Within PBE+D3(BJ), ReWS3Se (space group #156) is found to have a lattice parameter along the a axis of 3.215 Å, a unit-cell edge length c of 12.05 Å, a ρ of 8.390 g/cc and a mean nearest-neighbour (NN) spacing of 2.420 Å.